Simulation summary

According to r²SCAN, Cd solute at the Σ5(210)[001] STGB in fcc Al (substituting for Al 1.3 Å from the boundary plane, one solute atom per 0.89 nm²) (remark: this method missed its lab check) has a segregation energy from a substitutional site in bulk Al (negative if bound) of -0.28 eV.